an S vacancy with added O near the interface of amorphous Al2O3 on monolayer MoS2 (1.5 Å into the monolayer MoS2 from interface 1) was studied in r2SCAN+rVV10 (remark: one site in one model; shallow levels aren't counted), where its stable charge state q for all Fermi levels in the gap of the MoS2 monolayer equals 0.00 e.
an unsupported 6-cation-layer ZrO2 (-111) slab cleaved from the monoclinic P21/c phase (bare, doped with 1 Be for Zr and 1 O vacancy per 44 Å² cell, dopants in the second cation layer) was studied in one-shot HSE06 on r2SCAN+rVV10 orbitals and geometries (remark: the same calculation in r2SCAN+rVV10 missed its lab check; includes a lasting rearrangement of the host; includes a move of the O vacancy to the surface), where its segregation energy per Be atom from the film center, negative if favored equals -0.581 eV per Be.
Within ωB97M-V//ωB97X-D3(BJ), the homogeneous gas reaction in which PtCl2(CO) oxidatively adds H2S to afford PtH(SH)Cl2(CO) is found to have a κ_Eck at 100 °C for the highest-lying TS of 1, a κ_Eck at 200 °C for the highest-lying TS of 1, a κ_Eck at 300 °C for the highest-lying TS of 1 and a κ_Eck at 400 °C for the highest-lying TS of 1.
An ordered monolayer of the alkene C20H40 (Si-H* + R-CH=CH2 → Si-CH2CH2R*, R = octadecyl) on H-passivated Si(110) surface with one H per top-layer Si (3.19 molecules per nm², 2 per cell) was studied in r2SCAN+rVV10 on rev-vdW-DF2 geometries (remark: this kind of calculation missed its lab check; such changes were mostly too negative), where its ΔWF upon coating (vacuum-level offset, band bending not included) equals -0.55 eV.
Within PW6B95-D3(BJ)//ωB97X-D3(BJ), the metathesis reaction In(C2H5)2Cl + Zn(C2H5)2 → In(C2H5)3 + Zn(C2H5)Cl in the gas phase (remark: not checked against measurements) is found to have a ΔH of reaction at 298 K of 7.4 kJ/mol.
Within optB88-vdW//rev-vdW-DF2, the elementary step CH3C(CH)N* → CH2C(CH)N* + H* at the Co/Si-terminated (110) surface of CoSi2 (remark: the same calculation in rev-vdW-DF2 missed its lab check) is found to have an Ea from the adsorbed reactant of 1.01 eV.
Within DD-r2SCAN, P_Si-Mg_Si in α-quartz silica [P3221] (net spin 1 μB at charge 0 and 0 μB at charge -1) (remark: such barriers missed their lab check, and real ones can be far lower) is found to have a non-radiative hole-capture barrier by Marcus theory, starting from charge state -1 of 0.90 eV.
An H atom (of a hydroxyl; nearest O at 0.972 and 1.96 Å; its O has Ga at 1.87 Å (which has 4 O), Ga at 2.06 Å (5 O)) at interstitial H (charge +1; as a hydroxyl; nearest metals Ga at 2.4 Å, Ga at 2.5 Å, Ga at 2.6 Å, Ga at 2.8 Å and Ga at 3.1 Å) in amorphous ternary oxide containing indium and gallium in a mole ratio of 1 to 5 was studied in HSE06 on r2SCAN geometries (remark: such values missed their lab check, which had only other elements; a learned potential made the glass; includes a lasting rearrangement of the glass), where its ²H quadrupolar coupling constant (C_Q) equals 0.269 MHz and its EFG asymmetry parameter η equals 0.07.
Within PBE0-D3(BJ)/SMD//B3LYP-D4, the aqueous InF2(H2O)-OIn(OH)2(H2O) + H2O2 reaction (In–O cleaved, etchant O–O bond preserved, In2O3 cluster model) (3 further explicit waters, etchant at 1 mol/L, a path on which the metal first binds the new group) (remark: this method missed its lab check; a structure keeps a stray imaginary mode; the metal has fewer neighbors than in many solids, so may react far more easily than its film; the metal may hold too few waters; ωB97M-V's barriers on metals are below measured ones; forms with a further bridge, which can be much lower, were left out) is found to have an overall free-energy barrier ΔG‡ (25 °C, largest climb from the reactants or any earlier minimum) of 45.7 kJ/mol and a log10 of the pseudo-first-order Eyring rate constant per bond in s⁻¹ at 25 °C and 1 mol/L etchant of 4.8.
Within r2SCAN+rVV10, Hf0.75Zr0.25O2 (Pca2₁) doped with Ti at 6.25% of the cation sublattice (stress-free, one quasi-random Hf23Zr7Ti2O64 cell, uniform polarization reversal through the tetragonal structure) is found to have a VTS per cation of 33.26 Å³ and a calculated E_gap (at the transition state) of 3.62 eV.
An ordered monolayer of the aminosilane C22H49NSi (O-H* + R-SiMe2(NMe2) → O-SiMe2R* + HNMe2, R = octadecyl) on hydroxylated α-Al2O3(1-102), with 4.1 terminal OH and 4.1 bridging OH per nm² (2.05 molecules per nm², 1 per cell) was studied in BEEF-vdW on rev-vdW-DF2 geometries (remark: this kind of calculation missed its lab check; such changes were mostly too negative), where its ΔWF upon coating (vacuum-level offset, band bending not included) equals 0.08 eV.
Within DFT (LDA), ZrSSe/ZrS2 heterobilayer (top/bottom) in AbC/BaC stacking, upper layer Se-Zr-S bottom to top (sites lettered from the bottom, anions in capitals, strained to a common lattice) (remark: not checked against measurements) is found to have a calculated E_gap of 0.28 eV.
Within DFT (r2SCAN), a Ga atom (bonded to 5 O; to 4 O without the defect; 3.78 Å from the defect) at an O vacancy holding two H (charge 0; as two H on metals; the missing O was bonded to 3 Ga; nearest metals Ga at 1.6 Å, Ga at 2.0 Å, Ga at 2.1 Å, Ga at 3.0 Å and Ga at 3.6 Å) in glassy Ga2O3 (remark: such values missed their lab check; a learned potential made the glass) is found to have a nuclear quadrupole coupling constant C_Q of ⁷¹Ga of -18.1 MHz and an EFG asymmetry parameter η of 0.27.
Within LAK on r2SCAN geometries, an O atom (bonded to 3 Ga at 1.84 to 2.00 Å) in amorphous ternary oxide containing gallium and zinc in a mole ratio of 5 to 1 (defect-free, quenched sample 5) (remark: such values missed their lab check; a learned potential made the glass) is found to have a ¹⁷O quadrupolar coupling constant C_Q of 5.24 MHz.
wurtzite Zn0.67Mg0.33O with Sn on 4.17% of the cation sites and compensating vacancies on 4.17% of the cation sites (stress-free, one quasi-random Zn28Mg16Sn2O48 cell, lowest unconstrained path found for polarization reversal in 48 formula units) was studied in HSE06 on r2SCAN+rVV10 geometries (remark: not checked against measurements), where its transition-state energy for polarization switching, relative to the initial polar state equals 22.5 meV per formula unit.
Within RPBE//rev-vdW-DF2, the surface reaction NH3* → NH2* + H* over Ru(10-15) at a chd coverage of 1.2 per nm² (1.69 nm² cell, chd: 1,3-cyclohexadiene) (remark: any barrier to entering the layer is left out) is found to have an energy of the activated complex relative to the reactant in the gas phase of 0.59 eV.
Within PBE0-D3(BJ)/SMD//B3LYP-D4, HF-induced Si–Si bond scission in the silicon model cluster SiH2(SiH3)–SiH3 in the aqueous phase (1 further explicit water, etchant at 1 mol/L, associative path) (remark: this method missed its lab check; a structure keeps a stray imaginary mode) is found to have a free energy ΔG of the reaction intermediate referenced to infinitely separated reactants (adduct, 25 °C) of 138.5 kJ/mol.
Within DFT (r2SCAN), sodium at the coincidence-lattice interface between the (111) face of Cu and the (0001) face of Ru (one solute atom per 0.72 nm², matched at 13:12 surface cells, rotated by 16.1°, Ru strained by -2.7% and -2.7%) (remark: not checked against measurements; an idealized interface, with no sites tried inside the Ru) is found to have an energy change on moving the solute from a substitutional site in bulk Cu to the most stable segregation site of -0.26 eV.
InMe3 adsorbed on hydroxylated tetragonal SrTiO3(001), SrO-ended, with 3.3 OH that bridge two Sr and 3.3 lattice OH per nm² (coverage 0.83 per nm², intact) was studied in HSE06-D3//r2SCAN+rVV10 (remark: not checked against measurements; the real surface's reconstruction is left out; the surface is metastable, as it has a lower form; a bond of the surface opens), where its electronic adsorption energy ΔE_ads, exothermic negative equals -1.85 eV.
Within LAK + defect scattering theory, V_Ca-C_i in CaSi (calcium monosilicide) [Cmcm] (in a hole beside the vacant site) (remark: not checked against measurements) is found to have a Tr(Δρ0)/(3c) (c → 0) of 94.5 μΩ cm per at.%.
Within r2SCAN-D4/SMD//B3LYP-D4, the aqueous cleavage of the Si-Ge bond of Si(GeH3)(OH)2-GeH3 (a cluster model of SiGe) by OH⁻ (no further explicit waters, etchant at 1 mol/L, associative path) (remark: this method missed its lab check; the change with temperature is unreliable; with so few waters the barrier may be far off; ωB97M-V's barriers for Ge and SiGe are far above those from measured etch rates) is found to have a log10 of the pseudo-first-order Eyring rate constant per bond in s⁻¹ at 80 °C and 1 mol/L etchant of 4.0.
Ta_B in BN (boron nitride) [F-43m] (neutral, 2 unpaired electrons) was studied in PBEsol (partly with r2SCAN force constants) + T-matrix (remark: not checked against measurements; leaves out scattering by the defect's spin or reorientation; rough, as a distortion around the defect is nearly unstable; the force constants are rough), where its ν_res, lowest resonant scattering frequency of phonons, sharp or broad, from phase shifts equals 1.3 THz.
the second intermediate in the aqueous cleavage of the Ge-O bond of Ge(OH)3-OSiH3 (a cluster model of SiGe's oxide) by HF (6 further explicit waters, etchant at 1 mol/L, associative path; at this point: adduct) was studied in ωB97M-V/SMD//B3LYP-D4, where its Wiberg bond index of the Ge–O bond to the leaving group equals 0.39, its IAO partial charge of the central Ge equals 1.78 e, its IAO charge on the leaving O equals -0.86 e and its WBI(Ge–F, new bond) equals 0.52.
Within PBE0-D3(BJ) on r2SCAN+rVV10 geometries, the reaction Si-O + HBr → Si-Br + H-O of one molecule with one Si-O bond in non-crystalline SiOₓ of composition x = 1.75 (Si40O70 cell) (lowest found in a search over such bonds) (remark: the same calculation in r2SCAN+rVV10 missed its lab check on reaction energies; the glass is a bond-switching model) is found to have a reaction energy relative to the gas-phase molecule and the pristine glass (negative = exothermic) of -0.49 eV.
Within DFT (r2SCAN), a Zn atom (bonded to 4 O; 3.87 Å from the defect) at interstitial H (charge -1; as H on metal; nearest metals Ga at 1.5 Å, Zn at 2.2 Å, Ga at 2.7 Å, Ga at 3.2 Å and Zn at 3.7 Å) in amorphous ternary oxide containing gallium and zinc in a mole ratio of 2 to 1 (remark: not checked against measurements; a learned potential made the glass; usually not the lowest form at this charge; without the cell's charged background, about 0.2 eV higher per unit of positive charge; with the core hole its sign may differ) is found to have a ΔEB(Zn 1s, initial state) with respect to the pristine-film Zn average of 0.23 eV and an initial-state ΔBE(Zn 1s) vs. the same atom without the defect of -0.13 eV.
Within ωB97X-D3(BJ), the reactant complex of the gas-phase abstraction Rh(Me-amd)(CO)2 + O → Rh(CH3NC(CH2)NCH3)(CO)2 + OH (triplet; Me-amd: N,N'-dimethylacetamidinate) is found to have a C-H bond length (bond that breaks during the reaction) of 1.10 Å, a C-H MBO (bond broken on reaction) of 0.93, a r(O–H) for the bond made in the reaction of 3.25 Å and a bond order (Mayer) of the O–H bond formed on going from reactants to products of 0.00.
Within r2SCAN-D4//ωB97X-D3(BJ), the gas-phase dissociative electron attachment e⁻ + MnCp(CO)(SMe2) → MnCp(SMe2)⁻ (as loosely held pieces) + CO (remark: not checked against measurements) is found to have a thermochemical onset at 0 K of 1.60 eV.
Within LAK on r2SCAN geometries, an O atom (bonded to 2 Ga and 1 Zn at 1.82 to 1.99 Å) in amorphous Ga-Zn oxide (Ga:Zn = 1:1) (defect-free, quenched sample 8) (remark: such values missed their lab check; a learned potential made the glass; the sign means little, as η is near 1) is found to have a ¹⁷O quadrupolar coupling constant C_Q of -3.44 MHz.
Within PW6B95-D3(BJ)//ωB97X-D3(BJ), the gas-phase ligand exchange Rh(acac)(cod) + AlI3 → Rh(cod)I + Al(acac)I2 (acac: acetylacetonate, cod: 1,5-cyclooctadiene) (remark: not checked against measurements; a far lower saddle may exist) is found to have a 298 K enthalpy of the transition structure for elementary step 2 of 2 on the singlet PES relative to infinitely separated reactants of -152.6 kJ/mol.
Within r2SCAN on HSE06 geometries, Si on Zr's site next to Si on Zr's site in monoclinic ZrO2 [P21/c] (charge +1, spin 1/2, about C1 symmetry, nucleus: Zr with 7 O at 2.05 to 2.26 Å, 2.21 Å from the atom with the most spin) is found to have a quadrupole interaction constant eQV_zz/h for zirconium-91 of -42.9 MHz and a ∫(ρ↑ − ρ↓) dV over the atom's Voronoi cell of -0.011 electrons.
Cd substituting for Al at the Σ7 (321)[-111] symmetric tilt grain boundary in fcc Al (one Cd atom per 0.30 nm² of boundary, pulled along its normal at 0 K with the lateral lattice held, 52-site bicrystal 4.9 Å across at its narrowest with boundaries 14 Å apart, strain counted from the clean bicrystal's length, tension positive) was studied in DFT-PBEsol, where its σn at ε = 0% equals -0.7 GPa, its σn at ε = 3% equals 2.4 GPa, its σn at ε = 6% equals 4.6 GPa, its σn at ε = 9% equals 6.2 GPa, its σn at ε = 12% equals 7.4 GPa and its σn at ε = 15% equals 8.0 GPa.
An ordered monolayer of the amine C6H7N (R-NH2 → RNH2*, R = phenyl) on pristine (110) facet of Cu (4.46 molecules per nm², 2 per cell) was studied in optB88-vdW on rev-vdW-DF2 geometries (remark: this kind of calculation missed its lab check; such changes were mostly too negative; noisy by about 0.05 eV; a thicker slab binds a little more weakly), where its work-function modification Δϕ due to the coating equals -1.72 eV.